Calculated properties

CuNiPt (#156) by PBEsol -> maximum site-projected spin moment 0.556 Bohr magnetons
SeTeZn2 (#115) by PBEsol -> hole effective mass (harmonic mean over directions) 0.188 m_0
AlGaSb2 (#156), (1,1) superlattice by r²SCAN -> density 4.835 g/cm³, average nearest-neighbor distance ⟨dNN⟩ 2.664 Å, a 4.341 Å, lattice constant c 7.161 Å, avg. distance from Ga to its 4 NNs 2.664 Å, avg. distance from Al to its 4 NNs 2.670 Å
YNiIr (Imma), 1 + 1 superlattice by PET-OMat-S (machine-learned potential) -> V/N 16.7 Å3/atom